{"formula": "L12 LaPd3", "sg": "Pm-3m, #221", "case": "neutral lanthanum vacancy defect, 32-atom cell", "xc": "WC", "remark": "doubtful", "density of states within about 0.4 eV of the Fermi level [states/eV per atom]": 0.446}
{"formula": "body-centered cubic V", "case": "hafnium on a lattice site, 1 in 32", "xc": "LDA (VWN)", "density of states within about 0.4 eV of the Fermi level [states/eV per atom]": 1.626}
{"formula": "Cu", "sg": "Fm-3m, #225", "case": "zinc on a lattice site, 1 in 27", "xc": "DFT (PBE)", "density of states within about 0.4 eV of the Fermi level [states/eV per atom]": 0.309}
{"formula": "Pt2SSe2Te", "sg": "P3m1", "case": "Cl substituting for S, 1 in 4", "xc": "PBE+D3(BJ)", "density of states within about 0.4 eV of the Fermi level [states/eV per atom]": 0.319}
{"formula": "MnP-type PtGe", "xc": "DFT (PBE)", "density of states within about 0.4 eV of the Fermi level [states/eV per atom]": 0.268}
{"formula": "Si3GeSn2", "sg": "P3m1, #156", "case": "bismuth substitutional on tin (site 1 of 2), 12.5% Bi", "xc": "DFT-LDA", "remark": "doubtful", "density of states within about 0.4 eV of the Fermi level [states/eV per atom]": 0.153}
{"formula": "In4NSb3", "sg": "P-4m2, #115", "case": "cadmium substitutional on indium (next to 2 N), 25% Cd", "xc": "DFT (PBEsol)", "density of states within about 0.4 eV of the Fermi level [states/eV per atom]": 0.228}
{"formula": "ordered Zn0.5Cd0.5O", "sg": "P4/mmm, #123", "xc": "DFT (PBEsol)", "density of states within about 0.4 eV of the Fermi level [states/eV per atom]": 0.141, "shear modulus (Hill average) [GPa]": 54.12, "Young's modulus (Hill average) [GPa]": 146.0, "energy of mixing from CdO and ZnO in the Fm-3m structure [meV/atom]": 105.7, "Poisson's ratio (Hill average)": 0.348, "longitudinal speed of sound in a polycrystal [km/s]": 5.543}
{"formula": "YCoGa5", "sg": "P4/mmm, #123", "xc": "r2SCAN meta-GGA", "density of states within about 0.4 eV of the Fermi level [states/eV per atom]": 0.311}
{"formula": "ScCu2N2Cl", "sg": "P-6m2, #187", "case": "zirconium substitutional on scandium, 1 in 4", "xc": "r²SCAN+SOC", "density of states within about 0.4 eV of the Fermi level [states/eV per atom]": 0.743}
{"formula": "TiMoS4", "sg": "P-6m2", "case": "Sb substituting for S (next to 3 Mo), 1 in 16", "xc": "DFT-LDA", "density of states within about 0.4 eV of the Fermi level [states/eV per atom]": 0.452}
{"formula": "In2GaAs2Sb", "sg": "P3m1", "case": "neutral Sb vacancy, 24-atom cell", "xc": "DFT (PBEsol)", "density of states within about 0.4 eV of the Fermi level [states/eV per atom]": 0.187}
{"formula": "HfTi2N3", "sg": "P-3m1, #164", "xc": "PW91", "density of states within about 0.4 eV of the Fermi level [states/eV per atom]": 0.387}
{"formula": "AlSb2BiTe5", "sg": "P3m1, #156", "case": "neutral tellurium vacancy defect (site 3 of 5), 36-atom cell", "xc": "rev-vdW-DF2", "density of states within about 0.4 eV of the Fermi level [states/eV per atom]": 0.421}
{"formula": "NbWCN", "sg": "P3m1, #156", "case": "tin substitutional on tungsten, 1 in 9", "xc": "DFT (PBE)", "density of states within about 0.4 eV of the Fermi level [states/eV per atom]": 0.332}
{"formula": "LiPtF6", "sg": "R-3", "xc": "DFT (PBEsol)", "density of states within about 0.4 eV of the Fermi level [states/eV per atom]": 0.599}